DFT results

compound & case & method & remark & kB T² d ln k/dT for the reaction from the adsorbed state at 400 °C [eV] & log10 of the attempt frequency for reaction from the adsorbed state in s⁻¹ at 400 °C & decadic logarithm of the rate coefficient in s⁻¹ for reaction out of the adsorbed state at 400 °C & log10(k_−1/s⁻¹) for the reverse step at 400 °C & log10 of the reactive sticking probability at 400 °C \\
\hline
amorphous SiO₂ with 4.1 OH per 100 Å² of surface & reaction O-H* + MoOCl4 → O-MoOCl3* + HCl at a full inhibitor layer of (dimethylamino)trimethylsilane (bound by SiMe3(NMe2) + H* → SiC3H9* + C2H7N; 2.8 per nm²), less one molecule per cell,, 1.45 nm² slab cell, gas phase at 10 Pa & transition-state theory on r2SCAN+rVV10 & not checked against measurements; one patch of a glass that a learned potential made; the slab has a lower form; with estimated vibrations & 0.81 & 12.4 & 6.3 & 9.3 & -6.6 \\